DFT results

At the PBEsol+SOC level, the (0001) surface of Tb2O3 in P-3m1 (5.8 Å film) shows an E_vac − EF of 3.87 eV. In the lab, Tb2O3 (Ia-3) shows a work function of 2.1 eV (apparent (Richardson) work function, thermionic emission).
According to HISS, the (110) surface of Ir3PtGa4 in P4/mmm (6.2 Å film) has an E_vac − EF of 4.94 eV.
According to DFT-HSE06, the HfZr₂N(100) surface in Cmc2₁, no. 36 (d_slab = 6.4 Å) has a calculated E_gap of 0.00 eV.
According to DFT-HSE06, the D022 MoNi₃(100) surface (d_slab = 3.5 Å) has a calculated E_gap of 0.00 eV.
According to DFT-HSE06, aluminum-site germanium in CaAl₂Te₄ in Cccm, no. 66 (1 in every 12 substituted) has a substitution energy of 1.92 eV.
At the MACE-MPA-0 (machine-learned potential) level, a neutral iron vacancy in FeCoHfSi₂ in I-4m2, no. 119 (relative to the pure elements, supercell of 25 atoms) shows a formation enthalpy of 1.22 eV.
At the DFT-HSE06 level, the (110) surface of Pt3Cu2 in P4/m (4.3 Å film) shows a calculated E_gap of 0.00 eV.
According to DFT-HSE06, the SrIr₄Ga₂Ge₄(001) surface in I-42m, no. 121 (d_slab = 4.5 Å) has an E_vac − EF of 4.86 eV.
At the r²SCAN+rVV10 level, the (100) surface of AgGaS2 in Pmn21 (7.8 Å film) shows an IP of 5.91 eV.
According to DFT-PBEsol, titanium-site platinum in Cs₂TlTiCl₆ in Fm-3m, no. 225 (1 in every 4 substituted) (remark: doubtful: the cell's symmetry or starting geometry may have kept it from a lower structure) has a calculated widest DOS gap near the Fermi level EF of 1.402 eV and a calculated energy separation between the highest filled and lowest empty states of 0.000 eV.
According to DFT-r2SCAN, neutral copper in an interstitial position in SnSi₃ in Cm, no. 8 (40-atom supercell) has a calculated widest DOS gap near the Fermi level EF of 0.258 eV and a calculated energy separation between the highest filled and lowest empty states of 0.000 eV.
According to revTPSS, silicon-site rhodium in tetragonal iron disilicide (1 in every 16 substituted) (remark: doubtful: it includes the strain energy of another functional's geometry) has a substitution energy of 0.65 eV.